DFT results

| compound | space group | method | longitudinal sound speed of a polycrystal [km/s] | shear sound speed of a polycrystal [km/s] | Debye temperature from the elastic constants [K] |
|---|---|---|---|---|---|
| calcium cobalt sulfide Ca15CoS16 | I4/mmm | r2SCAN, from the elastic constants | 6.67 | 3.99 | 463 |